{"compound": "non-crystalline InGaZnO4", "system": "O atom (neighbours Ga at 1.87 Å (which has 5 O), In at 1.99 Å (5 O), In at 2.17 Å (6 O); 2.56 Å from the defect) at an O vacancy (charge +2; the missing O was bonded to 2 In and 2 Ga; nearest metals In at 2.2 Å, Ga at 2.3 Å, Ga at 2.4 Å, In at 2.7 Å and Ga at 3.3 Å)", "method": "r2SCAN with a full core hole", "remark": "such values missed their lab check; a learned potential made the glass", "shift of the onset of the O K-edge absorption (relative to the same atom without the defect) [eV]": -0.81, "shift of the centroid of the O K-edge absorption (relative to the same atom without the defect) [eV]": -0.09}